crystal  symmetry  case  theory  result  measured
RbZnBrCl₂  No. 62  gap: G0W0  the Bethe-Salpeter equation (on r2SCAN's bands)  binding energy of the lowest singlet exciton by the Bethe-Salpeter equation 0.925 eV; height of the first bright exciton above the lowest singlet 0.000 meV; separation of the lowest singlet from the first that isn't dark 0.000 meV; total oscillator strength of the first bright exciton 0.59 per nm³; best-polarised oscillator strength of the first bright exciton 1.8 per nm³; height of the lowest singlet exciton above the lowest triplet 244.8 meV  -
Pb₂Te₇O₁₆  No. 5  -  HSE06  formation energy -0.9 eV/atom  -
BaMn₂Ge₂(105)  No. 139  -  r2SCAN  work function 3.0 eV  -
SrGa2Al3TaO11  P63mc  -  r2SCAN  density 5.87 g/cm³; cohesive energy 6.15 eV/atom  -
Hg₂Ni₃O₈  No. 12  -  r2SCAN+U+rVV10  volume 11 Å³/atom  -
Ni₃Ga₂Si  No. 191  -  r2SCAN  volume 13 Å³/atom  -
Sc₆Zr₂N₇  No. 225  -  r2SCAN  formation energy -2.0 eV/atom  -
VO(OH)  Cmc21  (010) surface  r2SCAN+rVV10  ionization potential 3.6 eV  -
In5O2  P-3m1  spin-orbit: if heavy  r2SCAN  logarithmic mean energy of the phonons that couple in r2SCAN, with any correction for spin-orbit coupling 6.4 meV; London penetration depth without defects in r2SCAN, with any correction for spin-orbit coupling 41 nm; coherence length without defects in r2SCAN, with any correction for spin-orbit coupling 142 nm; spread of the superconducting gap over the Fermi surface in r2SCAN, with any correction for spin-orbit coupling 22 %; product of λ and the phonons' mean square energy in r2SCAN, with any correction for spin-orbit coupling 121 meV²  -
Au₂Al₃  No. 164  -  r2SCAN+rVV10  highest plasma frequency of any direction 7.01 eV  -
Ac3RhO7  Cmcm  -  r2SCAN  computed band gap 0.2 eV  -
AlGeO₃  No. 162  -  G0W0@r2SCAN, with spin-orbit coupling where it matters, at 300 K  density-of-states mass of the holes by G0W0 0.78 mₑ  -
Sc₄MgHfOs₄  No. 83  -  Meep, on r2SCAN  wire grid's extinction ratio at 365 nm 35.3 dB; wire grid's transmittance at 365 nm 66 %  -
CdZn₂O₃  No. 9  -  AMSET without the carriers' screening of phonons (r2SCAN's bands fitted to HSE06's, with spin-orbit coupling)  mobility of holes at 600 K by AMSET 3 cm²/(V s); peak power factor with holes at 600 K by AMSET 12.4 μW/(cm K²); Seebeck coefficient with 10¹⁹ holes per cm³ at 600 K by AMSET 541 μV/K; peak figure of merit with holes at 600 K for an assumed lattice 0.51; mobility of holes at 600 K by AMSET along the second-best axis 3 cm²/(V s); rate at which polar phonons scatter holes in the pure crystal at 600 K 249.2 per ps  -
ZrSn₂O₆  No. 65  -  HSE06  computed least direct gap 3.56 eV  -
As₂S₃  No. 15  -  r2SCAN+rVV10  density 3.29 g/cm³; energy above competing phases 13 meV/atom; cohesive energy 3.23 eV/atom  As2S3 (phase not stated): density 3.43 g/cm³ (300 K), cohesive energy 3.32 eV per atom (heats of formation)